{"formula": "glassy InGaZnO4", "case": "O atom (bonded to 1 In, 1 Ga and 2 Zn; 2.34 Å from the defect) at an O vacancy (charge +2; the missing O was bonded to 3 In and 1 Ga; nearest metals Ga at 2.2 Å, In at 2.2 Å, In at 2.3 Å, In at 2.6 Å and Ga at 3.4 Å)", "xc": "LAK on r2SCAN geometries", "remark": "such values missed their lab check; a learned potential made the glass", "¹⁷O quadrupole coupling constant (C_Q) [MHz]": 3.14}